[DFT (LDA)] HgZn2S3 (P2_1), (110) slab, 11.4 Å slab (remark: doubtful: it includes the strain energy of another functional's geometry): surface energy σ = 0.4 J m⁻²
[DFT (PBEsol)] Ag3Cu7 (P4mm), (110) slab, 5.8 Å slab: surface energy σ = 1.5 J m⁻²
[hybrid DFT (HSE06)] ScTiIrNi (F-43m), (110) slab, 6.6 Å slab (remark: doubtful: it includes the strain energy of another functional's geometry): surface energy σ = 1.6 J m⁻²
[DFT (r2SCAN)] Pt4Zn3Ga (I4/mmm), (100) surface, 10.0 Å film: surface energy σ = 1.7 J m⁻²
[DFT (r2SCAN)] Zr8Si (I4/mmm), (001) surface, 4.2 Å film: surface energy σ = 1.5 J m⁻²
[PET-OMAD-S (machine-learned potential)] Mg2LaInSi (I4mm), (100) slab, 4.4 Å slab: surface energy σ = 0.8 J m⁻²
[hybrid DFT (HSE06)] HgZn3STe3 (P3m1), (11-20) slab, 10.6 Å slab (remark: doubtful: it includes the strain energy of another functional's geometry): surface energy σ = 0.1 J m⁻²
[DFT (PBEsol)] Ti3ZnN (P63/mmc), (10-10) surface, 19.6 Å film: surface energy σ = 2.2 J m⁻²
[PET-MAD-S 1.6 (machine-learned potential)] ScIn2N3 (P3m1), (11-20) surface, 3.5 Å film: surface energy σ = 1.3 J m⁻²
[SG4] La3PdZn (C2/m), (110) surface, 10.4 Å film (remark: doubtful: it includes the strain energy of another functional's geometry): surface energy σ = 1.0 J m⁻²
[DFT (PBEsol)] Mn5ZnGa2 (I4/mmm), (100) slab, 9.4 Å slab (remark: doubtful): surface energy σ = 2.1 J m⁻²
[DFT (PBEsol)] GdMn2Si2 (I4/mmm), (100) slab, 3.9 Å slab: surface energy σ = 2.2 J m⁻²
[DFT (r2SCAN)] Tl2Cu2ZrS4 (C2/m), (010) slab, 7.4 Å slab: surface energy σ = 0.5 J m⁻²
[optB88-vdW] ZrSnS4 (Imma), (110) slab, 5.1 Å slab: surface energy σ = 0.5 J m⁻²
[DFT (PBEsol)] CoNiCuAl (F-43m), (110) slab, 6.0 Å slab: surface energy σ = 2.3 J m⁻²
[hybrid DFT (HSE06)] MgTiCuIn (P4mm), (110) slab, 6.4 Å slab (remark: doubtful: it includes the strain energy of another functional's geometry): surface energy σ = 1.2 J m⁻²
[PET-OMat-S (machine-learned potential)] YAlN2 (Pna2_1), (010) slab, 10.5 Å slab: surface energy σ = 1.4 J m⁻²
[DFT (PBEsol)] TaRh2 (Pnma), (001) slab, 4.1 Å slab: surface energy σ = 2.6 J m⁻²
[PET-OMat-S (machine-learned potential)] RuIr3 (R-3m), (11-20) slab, 8.1 Å slab: surface energy σ = 2.9 J m⁻²
[vdW-DF-cx] HfCrP (Pnma), (001) slab, 11.2 Å slab (remark: doubtful: it includes the strain energy of another functional's geometry): surface energy σ = 2.6 J m⁻²
[vdW-DF-C09] MnPdAl2 (P4/mmm), (110) slab, 8.0 Å slab (remark: doubtful: it includes the strain energy of another functional's geometry): surface energy σ = 2.1 J m⁻²
[SevenNet-l3i5+D3(BJ) (machine-learned potential)] Mg2GeSiO6 (P2_1/c), (010) slab, 5.0 Å slab: surface energy σ = 1.6 J m⁻²
[SevenNet-l3i5+D3(BJ) (machine-learned potential)] KAgF6 (R-3m), (11-20) slab, 3.8 Å slab: surface energy σ = 0.2 J m⁻²
[DFT (r2SCAN)] CoNiZnGe (F-43m), (110) slab, 4.0 Å slab: surface energy σ = 1.3 J m⁻²